Calculated properties

[r²SCAN] tetragonal TiWCu (space group I4mm, no. 107): basal-plane ρλ = 9.396 10⁻¹⁶ Ω m², (ρλ)_c = 12.04 10⁻¹⁶ Ω m²
[mTASK] Na3Li3TePo2 (space group Imm2), +0.75% uniaxial strain along [001]: theoretical E_g (direct) = 4.703 eV
[HSE06] tetragonal Zr2Si3C5 (space group I-4m2, no. 119): E_form = -0.1 eV atom⁻¹
[PBEsol] BaPtInSn2 (space group Imm2): E_form = -0.7 eV atom⁻¹
[PET-OMAD-S (machine-learned potential)] Cs2K2Mg4SbAs3 (space group I4mm), -0.75% biaxial strain in the (001) plane: strain energy per atom = 0.466 meV/atom, mean in-plane normal stress in the tension-positive convention = -0.348 GPa
[PBEsol] trigonal Sc3As2Bi (space group P-3m1, no. 164): elastic stiffness constant C33 = 120.8 GPa, elastic stiffness constant C44 = 60.48 GPa, ν (Hill average) = 0.288, isotropic aggregate V_P = 4.666 km s⁻¹, polycrystalline transverse sound velocity = 2.548 km s⁻¹, Debye temperature from elastic constants = 303.1 K
[r²SCANh] monoclinic AgNCO (space group P21/m, no. 11), uniaxial strain ∥ [100]: -4.5%, transverse dimensions constant: theoretical E_g (direct) = 4.335 eV
[PBEsol] orthorhombic La2Mn3CoGe4 (space group C222, no. 21): E_form = -0.5 eV atom⁻¹
[SCAN] Al2AsSb (space group P3m1), at 1 GPa: theoretical E_g (direct) = 0.718 eV
[CAM-B3LYP] rhombohedral SrAl2P2 (space group R-3m, no. 166): atomic volume = 23 Å^3/atom
[PBEsol] Ir2PtNi (space group I-4m2): DOS within ~0.2 eV of E_F = 1.151 states/eV per atom, average v_F = 3.449 10⁵ m/s
[PBEsol] B3As2Sb (space group Imm2), -1.5% uniaxial strain along [010]: strain energy per atom = 2.972 meV/atom, uniaxial stress σ (positive in tension) = -4.234 GPa
[PBEsol] Ba2Ca2Au4As3P (space group Cm), at 3 GPa (remark: without LO-TO splitting): highest Γ-point phonon frequency = 288 cm⁻¹
[PBEsol] RbK3SeSO6 (space group P3m1): E_form = -1.6 eV atom⁻¹
[PBEsol] tetragonal ZrTi2CdIn2 (space group I4/mmm, no. 139), lattice fixed to that of ZrTi2ZnIn2: DOS within ~0.4 eV of E_F = 0.841 states/eV per atom
[MACE-MPA-0 (machine-learned potential)] orthorhombic PtCu2Al3 (space group Cmmm, no. 65): incompressibility = 145 GPa
[PET-OMAD-S+D3(BJ) (machine-learned potential)] orthorhombic Ga2AlNP2 (space group Imm2, no. 44): E_form = -0.5 eV atom⁻¹
[PBEsol on HSE06 bands+SOC] tetragonal ordered Mg0.5Zn0.5O (space group P4/mmm, no. 123), uniaxial strain ∥ [110]: -1%: orientation-averaged electron mobility at 300 K = 321.3 cm² V⁻¹ s⁻¹, electron mobility parallel to the applied stress at 300 K = 326.8 cm² V⁻¹ s⁻¹, mean transverse electron mobility (⊥ to the loading axis, 300 K) = 318.5 cm² V⁻¹ s⁻¹
[r²SCAN] orthorhombic BaBi2O4 (space group Cmcm, no. 63): lowest ω_opt(Γ) (< 0 if imaginary) = -146.5 cm⁻¹
[PBEsol] tetragonal Ti2WB2 (space group P4/mbm, no. 127): elastic stiffness constant C33 = 416.8 GPa, elastic stiffness constant C44 = 187.0 GPa, ν (Hill average) = 0.209, isotropic aggregate V_P = 7.357 km s⁻¹, polycrystalline transverse sound velocity = 4.464 km s⁻¹, Debye temperature from elastic constants = 655.2 K
[BEEF-vdW] YGa3N4 (space group Pmm2): atomic volume = 13 Å^3/atom
[mBEEF] orthorhombic In2AlBAs4 (space group Amm2, no. 38): atomic volume = 23 Å^3/atom
[HSE06] Ba6In2ON (space group Fm-3m): theoretical band gap E_g = 0.0 eV
[LDA] tetragonal LiCuGa2S4 (space group I-42m, no. 121): E_form = -0.9 eV atom⁻¹
[LDA] LuAu4Sn (space group P6/mmm): theoretical band gap E_g = 0.0 eV
[r²SCAN] orthorhombic Be2Mg2STe3 (space group Pmm2, no. 25) (remark: doubtful): directionally averaged hole effective mass (harmonic mean) = 0.444 m_e
[r²SCAN] tetragonal Pd4S (space group P-421c, no. 114), uniaxial strain ∥ [100]: +3.6%: unit cell dimension c = 5.530 angstrom, ρ = 10.09 g cm⁻³, average distance from each atom to its closest neighbor = 2.367 angstrom, shortest S–X distance (X in the first shell) = 2.349 angstrom, longest S bond length in the first coordination shell = 2.503 angstrom, average Poisson strain = -1.203 % [observed: unstrained Pd4S (P-421c): density = 10.27 g/cm³ (single crystal, 298 K); unstrained Pd4S (tetragonal, Pd4Se type, P-421c): a = 5.115, c = 5.59 Å]
[PBEsol] Cd2Sn2As2PSb (space group C2): atomic volume = 29 Å^3/atom
[LDA] monoclinic AsBi3P2 (space group Cm, no. 8): atomic volume = 27 Å^3/atom
[optB88-vdW] HfTiCSi (space group Pmn21): theoretical band gap E_g = 0.0 eV
[SOGGA] tetragonal Zn3In (space group I4/mmm, no. 139): DOS within ~0.2 eV of E_F = 0.293 states/eV per atom
[LDA] NbW2MoB4 (space group Amm2): DOS within ~0.2 eV of E_F = 0.345 states/eV per atom